Task: estimate the HSE result for Ag8Te23SI8 (P1).
Answer: length of lattice vector a 10.37 angstrom, b-axis lattice constant 10.16 angstrom and c-axis length 16.32 angstrom

Task: estimate the PET-OMat-S (machine-learned potential) result for a (100)-oriented Pd₅Zn₂Al surface (I4/mmm) (8.0 Å thick film).
Answer: surface energy 1.30 J/m²

Task: estimate the LDA result for AlGaPbBr₆ (R3).
Answer: elastic modulus C44 7.99 GPa, maximum phonon frequency at Γ (simulation cell) 400.4 1/cm and Hill-averaged Poisson ratio 0.330

Q: What does r²SCAN+SOC give for a neutral Mo monovacancy (V_Mo) in TaNbMoP₃ (Cm) (36-atom simulation cell)?
A: The density of electronic states g(E) within roughly 0.4 eV on either side of the Fermi level is 0.339 states/eV per atom.

Task: estimate the WC result for the (10-10) surface of Ca3Zn2Ga (P-3m1) (13.3 Å film) (remark: doubtful: it includes the strain energy of another functional's geometry).
Answer: surface energy 1.08 J/m²

Q: What does BEEF-vdW give for Ir substituting for Co in MnCoGa2 (P4/mmm) (1 in 8) (remark: doubtful: it includes the strain energy of another functional's geometry)?
A: The substitution energy E_sub is -0.09 eV.

Task: estimate the GGA-PBEsol result for Ta₃NbMo₂ (P4/mmm) (remark: without LO-TO splitting).
Answer: highest Γ-point phonon frequency 225 1/cm

Q: What does BLYP give for HfTiZr₄Ga₄ (P4/m) (remark: doubtful: it includes the strain energy of another functional's geometry)?
A: The formation enthalpy is -0.41 eV/atom.